DD-PBE0 run on C5H4O3 (P21/c), P = 2 GPa finished: calculated minimum direct band gap = 6.139 eV
LDA run on C18H4Cl4N4S4 (P-1) (remark: doubtful: it includes the strain energy of another functional's geometry) finished: ΔHf = 0.03 eV/atom
GGA-PBEsol run on WZnCd2O6 (P21/c) finished: calculated bandgap energy = 2.33 eV
MACE-MPA-0 (machine-learned potential) run on Cd2AsN3 (Cmc21) finished: bulk modulus B = 105 GPa
HSE run on Mo2Ca2NO5 (P4/mmm) finished: calculated bandgap energy = 0.00 eV
MACE-MPA-0 (machine-learned potential) run on ordered Hf0.8Zr0.2Fe (P4/mmm) finished: wavenumber of the lowest-lying optical phonon at the Brillouin zone centre (negative if imaginary) = 45.06 cm-1
GGA-PBEsol run on MnNi5Zn6 (Immm) finished: aggregate compressional wave velocity VP = 5.288 km s⁻¹, polycrystalline shear wave velocity = 2.683 km s⁻¹, Debye temperature ΘD from the average sound velocity = 393.9 K
HSE run on Cu4SrP3 (P4/mmm) (remark: doubtful: it includes the strain energy of another functional's geometry) finished: ΔHf = -0.45 eV/atom